With PET-MAD-S 1.6 (machine-learned potential), we obtain for rhombohedral AlGaN₂ [R3̄m, rhombohedral] a cell volume per atom of 8.8 Å³ per atom. Calculations on tetragonal GaBAs₂ [P4̄m2, tetragonal] ((001) biaxial strain, ε = -1%) with PET-MAD-S 1.6 (machine-learned potential) yield an energy difference ΔE with respect to the unstrained lattice of 2.149 meV atom⁻¹ and an average of the two in-plane principal stresses (tension taken as positive) of -1.951 GPa.